Relaxed structures from a DFT study of interstitial O near the interface of amorphous Al2O3 on amorphous InGaZn4O7

They can include metastable forms and reference structures, such as a clean host or a free molecule. Learned potentials proposed many of the starting structures, and made any amorphous part.

A periodic cell (Al104Ga22In22O311Zn88), relaxed in HSE06:
547
Lattice="11 11 0 -11 11 0 0 0 25.5228" pbc="T T T"
Zn 3.58 4.394 0.038
Al 3.624 12.345 0.038
Al -7.371 12.355 0.022
Zn 3.575 15.396 0.037
Zn 0.562 1.338 0.194
O -2.429 7.759 0.169
Zn 0.558 12.334 0.187
O -5.471 14.889 0.161
O 5.522 14.883 0.164
O -2.437 18.764 0.166
Al -0.303 4.588 0.331
Al -0.3 15.583 0.33
Zn 2.245 6.979 0.354
Zn -0.474 7.904 0.419
Zn -5.903 8.643 0.368
Zn 5.093 8.633 0.367
Zn 2.237 17.994 0.385
Zn -0.481 18.911 0.414
Ga -4.344 11.5 0.492
Ga 6.648 11.502 0.5
O -3.987 9.731 0.563
O 7.007 9.734 0.57
In -3.416 5.828 0.66
In -3.423 16.825 0.664
O 3.205 8.84 0.762
O -7.789 8.853 0.771
O 3 5.616 1.415
O -4.98 7.204 1.414
O 6.014 7.201 1.417
Zn -2.378 13.295 1.416
Zn 8.625 13.296 1.415
O 3 16.613 1.419
O -7.041 12.87 1.68
O 3.961 12.858 1.695
O -0.568 1.552 1.825
O -0.563 12.549 1.824
O -3.231 3.983 2.05
O -0.133 4.482 2.113
O 0.869 7.602 2.076
In -3.248 8.456 2.103
In 7.745 8.451 2.105
O -4.124 12.362 2.095
O 6.874 12.364 2.106
O -3.229 14.982 2.056
O -0.123 15.473 2.112
O 0.878 18.603 2.078
In -5.282 14.194 2.261
In 5.719 14.194 2.26
Zn 4.463 6.523 2.375
Zn 4.468 17.523 2.366
O -2.334 6.59 2.546
O -2.334 17.587 2.544
Zn 1.366 5.702 2.557
Zn -8.635 8.918 2.612
Zn 2.362 8.904 2.604
Zn 1.367 16.7 2.565
Zn -0.269 10.895 2.81
Zn 10.726 10.89 2.803
O -1.463 9.362 2.945
O -1.471 20.356 2.939
O -9.323 10.696 2.992
O 1.686 10.685 3.021
Ga -7.952 11.963 3.028
Ga 3.056 11.955 3.05
Zn 0.331 2.793 3.148
Zn 0.337 13.788 3.148
O 4.856 4.869 3.301
O 4.873 15.873 3.297
Zn -0.515 7.689 3.516
Zn -0.52 18.684 3.509
In -2.068 4.822 3.627
O -7.207 7.913 3.602
O 3.79 7.915 3.608
O -4.041 9.582 3.626
O 6.947 9.572 3.631
In -2.067 15.819 3.632
O 2.175 2.451 3.779
O -6.601 11.021 3.818
O 4.409 11.005 3.833
Zn -4.694 11.647 3.845
Zn 6.313 11.634 3.847
O 2.179 13.447 3.79
O -5.433 13.541 4.346
O 1.946 5.464 4.432
Zn -5.718 8.944 4.416
Zn 5.272 8.943 4.443
O 5.525 13.535 4.361
O 1.959 16.461 4.435
In 3.419 3.859 4.636
Ga -2.36 10.004 4.589
Ga 8.627 9.993 4.589
In 3.439 14.86 4.623
O -0.806 3.393 4.673
O -0.799 14.382 4.678
Zn -5.253 5.721 4.823
O 0.911 8.366 4.837
O -0.724 11.151 4.79
O 10.245 11.152 4.774
Zn -5.261 16.702 4.829
O 0.902 19.362 4.837
O -1.053 6.302 5.014
O -1.04 17.287 5.006
Zn 2.598 7.31 5.059
Zn 2.597 18.324 5.053
O -3.432 5.009 5.264
Zn -10.06 10.294 5.285
Zn 0.997 10.302 5.252
O -3.324 11.427 5.341
O -3.43 16.013 5.269
O 7.654 11.404 5.362
O -4.661 7.367 5.548
O 6.32 7.358 5.551
In 0.371 4.832 5.723
Zn -6.771 11.462 5.707
Zn 4.28 11.496 5.71
In 0.382 15.819 5.716
O -2.087 8.623 5.782
O -2.102 19.599 5.765
Ga -2.89 6.852 5.891
Zn -1.587 12.549 5.926
Zn 9.395 12.554 5.915
Ga -2.909 17.841 5.901
O -6.364 15.619 6.078
O 4.636 15.642 6.076
O -5.926 9.746 6.163
O 5.059 9.738 6.211
O -8.613 11.217 6.194
O 2.428 11.245 6.184
In -4.558 14.205 6.181
In 6.435 14.224 6.177
O 1.792 3.595 6.642
In -0.265 7.929 6.574
In -0.284 18.894 6.564
O 1.808 14.595 6.661
O 3.241 7.722 6.825
O 3.224 18.753 6.823
Zn -4.392 10.819 6.877
Zn 6.625 10.782 6.924
Zn 1.507 1.664 7.019
O -5.647 12.458 6.99
O 5.383 12.454 7.027
Zn 1.52 12.673 7.001
O 8.167 13.466 7.136
Zn 5.328 8.114 7.229
Zn -5.694 8.151 7.218
O -2.815 13.451 7.154
O 0.544 6.163 7.41
O 0.766 9.484 7.402
Zn 2.825 9.595 7.408
O 0.536 17.138 7.407
O 0.661 20.509 7.382
Zn -8.278 9.595 7.465
O -0.327 1.497 7.555
O -0.292 12.477 7.583
O -2.296 6.876 7.711
O -2.297 17.862 7.714
Zn 4.674 5.101 7.964
Zn 4.68 16.134 7.958
Zn 2.325 6.786 8.214
O -4.748 15.037 8.187
O 6.236 15.043 8.193
Zn 2.318 17.769 8.182
O -4.298 9.634 8.395
Zn -1.316 2.864 8.542
Ga 1.967 3.835 8.503
O 5.574 6.741 8.535
O -5.418 6.775 8.531
O 6.77 9.615 8.456
Ga 1.958 14.847 8.516
Zn 0.054 10.817 8.589
Zn -6.755 12.211 8.569
Zn 4.233 12.183 8.57
Zn -1.3 13.837 8.566
Zn -0.044 21.842 8.586
Zn -3.701 5.609 8.823
O -8.464 13.106 8.812
Zn -4 13.385 8.83
Zn 6.974 13.36 8.794
O -7.192 10.327 8.92
O 3.838 10.304 8.928
O 2.547 13.124 8.863
Zn -3.71 16.61 8.867
Zn -0.789 16.693 8.948
Zn -0.746 5.715 8.955
O 3.098 5.128 9.08
In -2.77 8.476 9.076
In 8.36 8.48 9.133
O 3.103 16.143 9.093
O -2.209 4.47 9.349
O 0.401 3.995 9.42
O 0.392 15.027 9.421
O -2.229 15.428 9.395
O -1.512 10.049 9.562
O 9.453 10.157 9.695
O 2.189 18.855 9.704
O 2.391 7.716 9.848
O -5.298 12.37 9.923
O 5.657 12.422 9.937
Zn -5.366 10.212 10.05
Zn 5.709 10.227 10.087
O -2.422 12.984 10.087
O 8.534 13.054 10.075
O 1.141 10.911 10.225
O -9.884 10.991 10.155
O -0.685 18.188 10.184
O -0.494 7.094 10.285
O -3.47 7.046 10.391
Zn -5.477 7.264 10.41
Zn 5.489 7.265 10.392
O -3.508 18.09 10.401
In -8.214 9.619 10.667
In 2.841 9.594 10.679
Ga -2.506 11.257 10.674
Ga 8.539 11.397 10.85
In -8.904 12.696 10.903
In 2.127 12.658 10.911
Ga 0.976 18.325 10.941
Ga -2.593 3.681 11.112
Ga 1.154 7.202 11.069
Zn 3.5 5.043 11.237
O -6.316 8.82 11.21
Zn -0.278 9.747 11.239
Ga -2.562 14.652 11.16
Zn 3.439 16.127 11.208
O 4.758 8.842 11.251
O -3.82 10.194 11.253
O -7.331 14.136 11.284
Zn 0.405 4.393 11.384
O 7.126 10.46 11.417
Ga -5.612 13.432 11.41
Ga 5.361 13.503 11.382
O -4.389 14.863 11.378
O 6.587 14.898 11.38
Zn 0.435 15.374 11.417
Zn -0.221 21.054 11.352
O 3.645 14.186 11.457
Zn -2.017 6.909 11.694
Zn -2.094 18.002 11.732
O 3.439 11.308 11.817
O -1.403 4.921 11.853
O -7.787 11.249 11.903
O -1.37 15.956 11.876
O 1.667 16.88 11.909
O -6.081 6.141 11.951
O 4.943 6.123 11.958
O 1.206 8.772 12.021
O 0.59 13.517 12.004
O 1.121 19.825 11.988
O 1.75 5.725 12.068
O -1.329 11.138 12.081
O 0.756 2.669 12.171
O 9.798 11.477 12.172
O -1.64 19.696 12.642
O -1.592 8.55 12.658
Zn -4.559 5.303 12.801
Ga -0.84 12.678 12.833
O -2.446 13.567 12.836
Zn -4.546 16.261 12.799
O -2.542 2.638 12.891
Zn 4.752 7.839 12.987
Zn -6.302 7.874 12.977
Zn -3.201 9.618 13.014
Zn 7.707 9.611 13.042
O -5.615 12.584 13.038
Ga -0.788 2.023 13.147
O 5.589 12.662 13.145
Al -7.005 11.506 13.426
Al 4.109 11.515 13.395
O -3.024 6.207 13.635
O -3.035 17.327 13.577
Zn 0.043 8.529 13.666
Zn -0.012 19.689 13.658
Zn -1.33 5.313 13.811
O 1.618 15.262 13.794
Zn -1.283 16.484 13.756
O 3.023 7.54 13.879
O 2.946 18.556 13.861
Al 2.094 6.025 14.021
Al 1.888 17.14 13.968
Zn 1.67 2.687 14.115
O -4.682 8.318 14.089
O 6.322 8.357 14.142
Ga 7.136 13.43 14.121
O 2.881 4.389 14.219
Zn -6.427 13.994 14.212
Zn 4.379 14.137 14.178
O 2.985 15.59 14.219
O 0.153 17.77 14.238
O 0.29 6.638 14.253
O 4.22 10.005 14.343
O 3.17 12.63 14.294
Zn 1.472 13.382 14.288
O 0.213 1.292 14.444
O -0.466 3.751 14.383
O -6.781 9.957 14.35
O -0.049 12.261 14.406
O -4.52 15.11 14.449
O 6.185 15.059 14.38
O -7.827 12.572 14.488
O -3.728 10.58 14.644
O 7.195 10.669 14.635
Ga -2.931 14.109 14.554
O 1.227 9.668 14.781
O -1.222 14.884 14.782
O 1.235 20.649 14.838
Al 2.842 8.938 14.928
Al -3.46 7.318 14.965
Al -8.152 8.921 14.955
Al -3.425 18.357 14.989
Al -5.194 9.764 15.237
Al 5.774 9.783 15.28
Al 0.305 10.986 15.533
Al -10.605 11.038 15.567
O 7.801 12.908 15.781
O -1.933 18.874 15.847
O -2.009 7.81 15.867
O -3.038 12.887 15.928
O 1.756 16.98 15.908
O 4.428 5.698 16.02
O 1.928 5.995 15.984
O -1.285 10.39 16.017
O 9.728 10.471 15.974
Al -2.878 11.164 16.026
Al 8.129 11.202 15.995
Al -0.199 3.758 16.091
Al 3.06 4.413 16.111
Al 0.294 6.672 16.065
Al -5.017 15.81 16.096
Al 5.908 15.802 16.082
O 4.334 16.702 16.056
Al 0.179 17.796 16.078
O 1.538 3.276 16.242
O -4.23 6.395 16.228
O -6.299 14.261 16.182
O 1.467 14.313 16.233
O 4.554 14.254 16.203
Al -0.264 14.928 16.248
Al 2.948 15.501 16.212
O -4.11 17.406 16.286
O -0.821 5.416 16.602
O -7.829 8.388 16.599
O 3.172 8.445 16.573
O -5.613 11.177 16.563
O 5.319 11.181 16.578
O -4.685 8.89 16.709
O 6.356 8.917 16.72
O -0.822 16.555 16.809
O 0.967 11.619 16.936
O -3.571 4.189 16.985
O 0.352 8.172 17.044
Al -1.274 8.912 16.982
O -3.51 15.171 17.014
Al -1.255 20.015 16.979
O -10.059 11.549 17.076
Al -6.09 12.782 17.131
O 0.354 19.262 17.081
O -1.131 2.89 17.238
Al 4.84 12.793 17.158
Al 3.525 6.473 17.391
O -1.055 13.94 17.384
Al 1.674 2.011 17.502
Al -2.38 5.367 17.549
Al 1.61 13.053 17.543
Al 7.986 13.564 17.525
Al 3.557 17.543 17.459
Al -2.97 13.553 17.634
Al -2.421 16.411 17.644
O 7.739 11.015 17.736
Al -4.554 7.453 17.794
Al 6.431 7.481 17.825
Al 1.933 8.65 17.827
O -3.254 10.96 17.776
O 3.122 4.707 17.915
O -7.664 12.552 17.939
Al 1.936 19.681 17.854
Al -4.914 10.226 17.984
Al 6.084 10.26 17.989
O 3.275 12.562 17.963
O 3.032 15.78 17.966
O -4.783 13.358 18.248
O 6.185 13.367 18.213
O 5.027 6.581 18.445
O -5.945 6.554 18.468
O -3.179 6.597 18.552
O 2.431 7.187 18.609
O -3.237 17.617 18.646
O 2.433 18.224 18.649
O -1.48 9.406 18.683
O -1.517 20.439 18.684
O 2.188 10.056 18.817
O 1.127 2.939 18.901
O -8.756 10.059 18.857
O 1.135 13.957 18.973
Al -0.766 3.068 19.09
O -1.795 4.575 19.104
O -5 8.811 19.097
O 5.994 8.844 19.096
O -2.169 12.872 19.143
O 8.809 12.908 19.078
Al 8.946 11.149 19.245
Al 3.319 11.344 19.245
Al -0.777 14.089 19.184
O -1.859 15.567 19.194
O -5.897 11.133 19.328
Al -2.053 11.105 19.254
O 5.084 11.155 19.323
Al -7.652 11.371 19.263
Al 2.527 4.173 19.459
Al 2.525 15.204 19.533
Al 5.769 14.111 19.735
Al -5.257 14.104 19.753
O -4.52 4.703 20.069
O 1.165 5.278 20.061
Al -2.793 5.622 20.15
Al -5.79 5.934 20.112
Al 5.198 5.944 20.081
Al -0.968 8.493 20.081
O -7.053 14.104 20.112
O 3.975 14.129 20.115
O -4.556 15.697 20.089
O 1.141 16.312 20.095
Al -0.987 19.513 20.078
O 0.757 8.399 20.153
Al -2.835 16.644 20.219
O 0.742 19.432 20.153
Al 2.056 6.944 20.326
O -0.305 11.242 20.276
O 10.681 11.259 20.264
Al 1.191 10.136 20.43
Al -9.808 10.166 20.428
Al 2.031 17.977 20.353
O -1.652 6.992 20.475
O -1.641 18 20.498
O 3.582 5.585 20.634
Al -5.944 8.646 20.582
Al 5.058 8.645 20.58
O -3.234 10.793 20.577
O 7.762 10.821 20.561
O 3.582 16.582 20.652
O -8.544 11.442 20.801
O 2.462 11.402 20.792
O -0.435 3.021 20.926
Al -4.882 11.345 20.863
Al 6.109 11.35 20.86
O -7.672 8.332 20.991
O 3.329 8.334 20.969
O -0.441 14.027 20.991
O -5.134 7.162 21.212
O 5.873 7.162 21.195
O -5.102 13.063 21.168
O 5.928 13.074 21.152
Al 0.601 4.349 21.417
Al 0.581 15.381 21.449
Al -0.244 1.428 21.671
O -1.462 9.182 21.654
O -5.697 9.995 21.664
O 5.308 9.993 21.66
Al -0.234 12.411 21.686
O -1.471 20.201 21.655
Al -6.76 13.637 21.861
Al 4.284 13.635 21.851
O 2.217 3.752 22.048
O -2.612 5.543 22.026
O 2.197 14.768 22.044
O 1.849 6.633 22.129
O -2.636 16.576 22.064
Al -1.964 7.29 22.197
Al -2.58 10.481 22.238
Al 8.413 10.496 22.231
O 1.845 17.646 22.151
Al -1.956 18.317 22.212
O -10.049 10.096 22.364
O 0.961 10.071 22.364
Al 3.299 5.336 22.506
O -1.749 12.121 22.533
O 9.243 12.138 22.524
Al 3.292 16.337 22.52
Al -8.647 11.33 22.594
Al 2.368 11.316 22.582
Al 2.988 8.066 22.738
Al -8.005 8.067 22.76
O -7.04 12.153 22.79
O 3.976 12.15 22.763
O -6.274 15.086 22.819
O 4.728 15.083 22.823
O 1.07 1.629 22.936
O 1.092 12.611 22.937
O -0.193 4.797 22.953
O -3.355 7.931 23.014
O 7.639 7.954 23.011
O -4.148 11.32 23.003
O 6.848 11.325 22.998
O -0.215 15.839 22.972
Al -5.015 7.217 23.096
Al 5.988 7.221 23.087
O -6.777 6.821 23.175
O 4.225 6.829 23.156
Al -2.027 4.579 23.339
O -0.551 7.482 23.27
O -0.549 18.513 23.289
Al -0.371 9.299 23.368
Al -5.924 10.569 23.385
Al 5.08 10.567 23.385
O -3.43 14.384 23.399
O 7.567 14.382 23.402
Al -2.038 15.594 23.357
Al -0.374 20.328 23.377
O -7.734 9.844 23.482
O 3.271 9.847 23.477
Al -3.089 12.662 23.545
Al 0.836 6.351 23.645
Al 7.907 12.662 23.55
Al 0.831 17.366 23.664
Al 1.65 3.274 23.773
Al 1.664 14.26 23.773
O -2.021 9.939 23.897
O 8.973 9.96 23.899
Al -4.947 15.221 24
Al 6.055 15.217 24.008
O 2.287 5.097 24.08
O -5.237 8.866 24.085
O 5.759 8.871 24.088
O 2.284 16.086 24.088
O -4.452 5.878 24.22
O 1.948 7.87 24.203
O -4.455 16.883 24.217
O 1.949 18.871 24.226
Al -3.29 8.889 24.552
Al 7.706 8.901 24.554
O -7.977 13.747 24.756
O 3.03 13.735 24.761
Al -8.87 9.578 25
Al 2.127 9.571 24.991
O 0.402 3.166 25.101
O -1.912 4.745 25.117
O 0.309 9.533 25.075
O -5.943 11.41 25.079
O 5.053 11.413 25.079
O 0.4 14.162 25.087
O -1.917 15.742 25.133
O 0.309 20.547 25.083
O -2.971 12.475 25.267
O 8.017 12.477 25.272
O 0.356 6.151 25.411
O 0.351 17.154 25.423
O -8.816 11.331 25.47
O 2.18 11.32 25.486
